Compound	Symmetry	Case	Theory	Remark	Result
amorphous indium gallium zinc oxide with an atomic ratio of In:Ga:Zn = 10:1:1	-	Ga atom (bonded to 4 O at 1.82 to 1.89 Å), no defects, quench #2	r2SCAN	such values missed their lab check; a learned potential made the glass	quadrupole coupling C_Q of ⁷¹Ga 16.6 MHz; field-gradient asymmetry η 0.76
zinc- and titanium-codoped wurtzite GaN, with 16.7% and 16.7% of cation sites occupied, respectively	-	single-domain (0001) epitaxial film, -2% biaxial strain, alloy modeled by one Ga<sub>32</sub>Zn<sub>8</sub>Ti<sub>8</sub>N<sub>48</sub> SQS	r²SCAN+rVV10	-	clamped-ion piezoelectric constant e33 -1.11 C/m²; internal-strain part of the piezoelectric constant e33 1.70 C/m²; clamped-ion elastic constant C33 451 GPa
bare Mo(110) surface	-	C atom (bonded to 3 H and C; one of 2 alike) of intact adsorbed 3-hexyne, at a coverage of 0.89/nm²	r²SCAN ΔSCF on r²SCAN+rVV10 geometries	its lab check passed, but had no case like this	core-level C 1s binding energy (from the Fermi level, calibrated to one measured line) 284.86 eV
reaction Ru(tmm)* + O* → Ru* + CH2C(CH2)CH2O* on Ru(10-11)	-	tmm: trimethylenemethane	harmonic transition-state theory on rev-vdW-DF2	this method missed its lab check on barriers; the saddle is only one stage's, and another may be higher; DFT didn't follow the whole path	log10 of the forward rate constant in s⁻¹ (200 °C, per site at unit coverages) -9.7; log10 of the forward rate constant in s⁻¹ (300 °C, per site at unit coverages) -5.7; log10 of the forward rate constant in s⁻¹ (400 °C, per site at unit coverages) -2.8; log10 of the backward rate constant in s⁻¹ (300 °C, per site at unit coverages) 3.6
monoclinic hafnium oxide	-	Si–In defect pair (Si<sub>Hf</sub>–In<sub>Hf</sub>), charge -1, C1 symmetry, local vibrational mode: the highest of 2, mainly a stretch of O-Si	r2SCAN	its lab check passed, but had no case like this	isotope shift of the harmonic wavenumber (³⁰Si in place of ²⁸Si at the defect's Si) -5.5 cm-1; isotope shift of the harmonic wavenumber (¹⁸O in place of ¹⁶O at an O 1.63 Å from the defect's Si) -40.2 cm-1
nitrogen substituting for oxygen in amorphous indium zinc oxide with In:Zn = 1:2	-	O site, d(O–Zn) = 1.95, 1.98 Å and d(O–In) = 2.17, 2.28 Å in the pristine structure	HISS	a learned potential made the glass; not checked against measurements, and a related check on crystals missed; one site in one model	transition level below conduction band (+1/-1) 0.78 eV; transition level above valence band (+1/-1) 2.15 eV
amorphous indium gallium zinc oxide with an atomic ratio of In:Ga:Zn = 1:3:6	-	O atom (bonded to 1 Ga and 3 Zn; 3.07 Å from the defect) at an O vacancy (charge +2; the missing O was bonded to 4 Zn; nearest metals Zn at 2.2 Å, Zn at 2.3 Å, Zn at 2.5 Å, Zn at 2.6 Å and Zn at 2.7 Å)	r2SCAN	not checked against measurements; a learned potential made the glass; without the cell's charged background, about 0.2 eV higher per unit of positive charge; with the core hole its sign may differ	initial-state O 1s binding-energy shift (relative to its element's mean in the defect-free film) 0.39 eV; initial-state O 1s binding-energy shift (relative to the same atom without the defect) 0.19 eV
the reaction Al(CH3)3Cl* + WOCl3* → Al(CH3)2Cl* + WO(CH3)Cl3* on W(110)	-	-	harmonic transition-state theory on RPBE//rev-vdW-DF2	the barrier may be far too high, as the path may not begin at the reactant's lowest pose; only an estimate, as no saddle converged; further bonds break past the saddle	log10 of the backward rate constant in s⁻¹ (300 °C, per site at unit coverages) -4.0
amorphous Si3N4 with 4.3 NH2 and 4.3 NH per nm²	-	reaction NH2* + CF3C2H4SH → C3H4F3S* + NH3, 1.16 nm² cell	optB88-vdW//r²SCAN+rVV10	r2SCAN+rVV10 missed its lab check on barriers; its edge-sharing tetrahedra may be unusually reactive; one patch of a glass that a learned potential made; the slab has a lower form	activation barrier (from the adsorbed state) 0.91 eV; transition-state energy (relative to the separated reactants) 0.03 eV
CaTiO<sub>3</sub> (perovskite, 8 f.u. cell, 2 Sn in place of Ti)	-	single quasirandom supercell with P21 symmetry at zero stress, pseudocubic axes a, b, c from shortest to longest	PBEsol	the same calculation in PBEsol on the r2SCAN+rVV10 structure missed its lab check	optical permittivity along a 5.55; optical permittivity along b 5.59; optical permittivity along c 5.51
surface-bound CH<sub>3</sub>F on silicon-terminated NbSi<sub>2</sub>(10-12)	-	-	rev-vdW-DF2	this method missed its lab check on binding energies	harmonic free energy of adsorption at 10 Pa (200 °C) 0.83 eV; harmonic free energy of adsorption at 10 Pa (300 °C) 1.03 eV; harmonic free energy of adsorption at 10 Pa (400 °C) 1.23 eV
atomic H on the Al-terminated γ-TiAl(110) surface	-	indices of the four-atom cell, 1.5 H atoms/nm², most stable site	BEEF-vdW on rescaled rev-vdW-DF2 geometries	the same calculation in rev-vdW-DF2 missed its lab check on pure metals	adsorption energy (H taken from gaseous ½ H2, negative if exothermic) -0.39 eV
BN	F-43m	Sb on B's site, charge +1, 1 unpaired electron, no free-carrier scattering	HSE06 (partly with r²SCAN force constants) + T-matrix and Boltzmann transport	the same calculation in r2SCAN missed its lab check on dopants that give free carriers; the defect's scattering is probably a little low; leaves out scattering by the defect's spin or reorientation; from a small supercell, whose images affect the defect strongly	threshold defect concentration (lowering the lattice thermal conductivity at 300 K by 10%) 2.1e+18 cm⁻³; threshold defect concentration (lowering the lattice thermal conductivity at 300 K by 50%) 3.7e+19 cm⁻³
neutral Sr atom interacting with a neutral Y atom in vacuum	-	lowest-lying electronic state obtained	scalar-relativistic r²SCAN	-	energy of the next electron configuration found above the lowest (2 Å apart) 0.32 eV; energy of the next electron configuration found above the lowest (2.2 Å apart) 0.01 eV; energy of the next electron configuration found above the lowest (2.4 Å apart) 0.16 eV; energy of the next electron configuration found above the lowest (2.6 Å apart) 0.21 eV; energy of the next electron configuration found above the lowest (2.8 Å apart) 0.42 eV; energy of the next electron configuration found above the lowest (3 Å apart) 0.53 eV
bond-breaking step that turns adsorbed CH<sub>3</sub>CHCH into adsorbed CH<sub>3</sub>CCH plus hydrogen adatom on Al/Rh-terminated RhAl(110)	-	-	rev-vdW-DF2	-	C-H distance in the transition state (breaking bond) 1.55 Å; magnitude of the transition state's imaginary frequency (rigid slab) 782 cm-1; net Bader charge on the adsorbate in the transition state -0.63 e; zero-point correction to the forward barrier -0.14 eV
amorphous In-Ga-Zn oxide (In:Ga:Zn = 1:4:1)	-	O atom (bonded to 2 In and 1 Ga; 3.32 Å from the defect) at interstitial H (charge -1; as a hydroxyl; nearest metals Ga at 2.4 Å, In at 2.4 Å, Ga at 2.6 Å, Ga at 2.7 Å and Ga at 3.3 Å)	LAK on r²SCAN geometries	such values missed their lab check; a learned potential made the glass; metals trap two of the electrons, and in HSE06 such forms are almost never as stable as charge +1; includes a lasting rearrangement of the glass	quadrupole coupling C_Q of ¹⁷O 4.82 MHz
the reaction Ni(acac)2(g) + SiH3CH3(g) → NiSi(s) + 1/2 CH2CCHCCH(g) + 3/2 CH3CCH(g) + 4 CO(g) + 6 H2(g)	-	acac: acetylacetonate	RPBE//rev-vdW-DF2	this method missed its lab check, putting depositions too far uphill	electronic reaction energy 9.04 eV; reaction free energy with each gas at 1 bar (200 °C) 0.78 eV; reaction free energy with each gas at 1 bar (300 °C) -0.65 eV; reaction free energy with each gas at 1 bar (400 °C) -2.08 eV
rock salt-type GaN:Er (25% of cations)	-	fully relaxed, single Ga<sub>36</sub>Er<sub>12</sub>N<sub>48</sub> SQS	PBEsol	not checked against measurements	lattice constant a 4.438 Å
InGaZnO<sub>4</sub> (amorphous)	-	Zn atom (bonded to 5 O; to 4 O without the defect; 3.84 Å from the defect) at an O vacancy holding one H (charge +1; as H on metal; the missing O was bonded to 1 In, 1 Ga and 2 Zn; nearest metals Ga at 1.9 Å, In at 2.3 Å, Zn at 2.6 Å, Zn at 3.1 Å and In at 3.6 Å)	r2SCAN	such values missed their lab check; a learned potential made the glass; includes a lasting rearrangement of the glass	quadrupole coupling C_Q of ⁶⁷Zn -21.6 MHz; field-gradient asymmetry η 0.71
ZrO<sub>2</sub>:Ni (Pca2₁, 9.38% cation-site substitution, 4.69% of O sites vacant for charge balance)	-	fully relaxed, single Zr<sub>29</sub>Ni<sub>3</sub>O<sub>61</sub> SQS	r²SCAN+rVV10	not checked against measurements	lattice constant a 5.211 Å; lattice constant b 5.073 Å; lattice constant c 5.082 Å
gas-phase dissociative ionization e⁻ + Et2S → CH3CHSCH2CH3⁺ + H + 2 e⁻	-	parent molecule: diethyl sulfide	PBE0-D3(BJ)//ωB97X-D3(BJ)	not checked against measurements	thermochemical threshold energy at 0 K 10.11 eV
an isolated pair of neutral C and Tc atoms	-	lowest electronic state found, head-on collision, by centre-of-mass energy	scalar-relativistic PBE0	not checked against measurements	distance of closest approach (at 1 eV) 1.247 Å; distance of closest approach (at 3 eV) 1.212 Å; distance of closest approach (at 10 eV) 1.123 Å; distance of closest approach (at 30 eV) 0.988 Å; distance of closest approach (at 100 eV) 0.800 Å; distance of closest approach (at 300 eV) 0.605 Å
gas-phase DI channel e⁻ + AlOF<sub>2</sub> → 2e⁻ + AlF<sub>2</sub>⁺ + O	-	-	PBE0-D3(BJ)//ωB97X-D3(BJ)	not checked against measurements	thermochemical threshold energy at 0 K 13.20 eV
SrTiO<sub>3</sub> (perovskite, 4 f.u. cell, 1 Zr in place of Ti)	-	P1 phase, (110) film, biaxial strain of 0%	PBEsol	not checked against measurements; for one orientation of the dopants	strain energy relative to the stress-free cell 2.8 meV per formula unit; mean in-plane stress (positive if tensile) -0.7 GPa